First-principles data

We ran r2SCAN meta-GGA on monoclinic Na₂ZnSn₄Ge in Cc, #9 and found that its ρ_calc is 5.13 g/cm^3, its E_compound − E_competing phases is -6 meV/atom and its E_coh per atom is 2.74 eV atom⁻¹.

We ran r2SCAN+rVV10 on monoclinic Sn₅S₆ in C2/m, #12 and found that its ρ_calc is 4.88 g/cm^3, its E_compound − E_competing phases is 91 meV/atom, its E_coh per atom is 3.68 eV atom⁻¹ and its DOS(EF) is 0.31 per eV per atom.

When V₂CP MAX phase is calculated with DFT (PBEsol), the ρ_calc is 5.58 g/cm^3, the E_compound − E_competing phases is -33 meV/atom and the DOS(EF) is 0.44 per eV per atom. Experimentally, V2CP (P63/mmc) has a density of 5.38 g/cm³ (theoretical density from lattice parameters).

When SnBNSe in P21 is calculated with r2SCAN+rVV10, the ρ_calc is 4.56 g/cm^3, the E_compound − E_competing phases is 44 meV/atom and the E_coh per atom is 5.22 eV atom⁻¹.

When Y2Au3Al5 in Ibam is calculated with r2SCAN meta-GGA, the ρ_calc is 7.75 g/cm^3, the E_compound − E_competing phases is 7 meV/atom, the E_coh per atom is 4.38 eV atom⁻¹ and the DOS(EF) is 0.36 per eV per atom.

When trigonal KBaSnNb₃O₉ in P3m1, #156 is calculated with r2SCAN meta-GGA, the ρ_calc is 5.93 g/cm^3, the E_compound − E_competing phases is 125 meV/atom, the E_coh per atom is 6.07 eV atom⁻¹ and the DOS(EF) is 0.23 per eV per atom.

We ran r2SCAN meta-GGA on tetragonal YMg₂Si₂ in P4/mmm, #123 and found that its ρ_calc is 3.19 g/cm^3, its E_compound − E_competing phases is 64 meV/atom, its E_coh per atom is 3.80 eV atom⁻¹ and its DOS(EF) is 0.31 per eV per atom.

When monoclinic Ba₂Fe₂GeO₇ in P2₁, #4 is calculated with r2SCAN+U, the ρ_calc is 4.83 g/cm^3 and the E_compound − E_competing phases is 1 meV/atom.